Simulation summary

[r²SCAN] amorphous In-Ga-Zn oxide (In:Ga:Zn = 1:4:1), Ga atom (bonded to 5 O; to 4 O without the defect; 2.28 Å from the defect) at interstitial H (charge +1; as a hydroxyl; nearest metals Ga at 2.3 Å, In at 2.5 Å, In at 2.5 Å, Ga at 2.6 Å and Ga at 2.8 Å) (remark: such values missed their lab check; a learned potential made the glass): gallium-71 quadrupolar coupling C_Q = -28.3 MHz, quadrupole asymmetry parameter η = 0.36
[LAK on r²SCAN geometries] amorphous InGaO_x (In/Ga = 1/5), Ga atom (bonded to 5 O; 3.82 Å from the defect) at an O vacancy holding one H (charge -1; as H on metal; the missing O was bonded to 1 In and 2 Ga; nearest metals Ga at 1.8 Å, In at 2.1 Å, Ga at 2.1 Å, Ga at 3.4 Å and Ga at 3.6 Å) (remark: such values missed their lab check; a learned potential made the glass; metals trap two of the electrons, and in HSE06 such forms are almost never as stable as charge +1): gallium-71 quadrupolar coupling C_Q = -12.3 MHz